According to PET-OMAD-S (machine-learned potential), cubic Ca3MgSe4 in Pm-3m has a formation energy of -1.8 eV per atom.
At the LDA level, tetragonal CsRbHgGeSe4 in I-4 shows a formation energy of -0.7 eV per atom.